Tl₄Sn (#166) was studied in r²SCAN+rVV10, where its total magnetic moment per atom equals 0.00 μ_B/atom.

epsilon-Fe₅Al₈ was studied in r²SCAN (remark: not an altermagnet), where its spin polarisation of the current along its most favourable direction equals 0.00 %, its largest altermagnetic band splitting equals 0.00 eV and its mean altermagnetic spin-splitting energy ⟨ΔE⟩ equals 0.000 eV.